DFT results

1. Al–vacancy complex (vacancy on an adjacent fourfold site) in 3 nm of HfO<sub>2</sub> atop 1.6 nm of SiO<sub>2</sub> in the presence of a +0.4 V dipole: r2SCAN (Freysoldt) common logarithm of the drift in threshold voltage in mV -0.224, log10 of the gate leakage J<sub>leak</sub> in A cm⁻² -4.54, random telegraph noise as log₁₀(RTN/µV) 2.59